DFT results

We ran PBEsol on tetragonal HfVGa (P4/nmm) (remark: without LO-TO splitting) and found that its top optical phonon is 284 cm-1. When tetragonal YTaSb (P4/nmm) is calculated with PBEsol (remark: without LO-TO splitting), the top optical phonon is 203 cm-1. We ran HSE06 on chalcopyrite MgSiAs2 (I-42d) (+3% biaxial strain in the (001) plane, other dimensions held) (remark: without LO-TO splitting) and found that its top optical phonon is 380 cm-1. We ran MACE-MPA-0 (machine-learned potential) on CdZn3Se3Te (Cm) (+1.5% uniaxial strain along [001]) (remark: without LO-TO splitting) and found that its top optical phonon is 183 cm-1.